| formula | space group | theory | remark | magnetization M [μ_B/atom] |
|---|---|---|---|---|
| Ca9La2O12 (calcium lanthanum oxide) | P-3m1 | HSE06 hybrid DFT | - | 0.00 |
| SrMgTe2 (strontium magnesium telluride) | P3m1 | r²SCAN+rVV10 | - | 0.00 |
| Ba2Cu3O6 (barium copper oxide) | P4212 | r2SCAN meta-GGA | the magnetic order is undecided | 0.09 |
| Sc3Mo4N8 (scandium molybdenum nitride) | P63/mmc | r2SCAN meta-GGA | - | 0.00 |
| ordered Mg0.5Zn0.5S | P3m1 | r2SCAN meta-GGA | - | 0.00 |
| Cd2BeO3 | Cmc21 | HSE06 hybrid DFT | - | 0.00 |
| alpha-NaFeO2-type KBiSe2 | - | r2SCAN meta-GGA | - | 0.00 |
| intermetallic Ni6IrCu | P-6m2 | r2SCAN meta-GGA | - | 0.61 |
| Ba3CdSi2 (barium cadmium silicide) | P21/c | HSE06 hybrid DFT | - | 0.00 |
| Fe3Te4 (iron telluride) | I-42m | r2SCAN meta-GGA | the magnetic order is undecided | 0.57 |
| intermetallic Mg2RhGa | Fm-3m | r2SCAN meta-GGA | - | 0.00 |
| intermetallic Ca4Pt3 | I-43d | r2SCAN meta-GGA | - | 0.00 |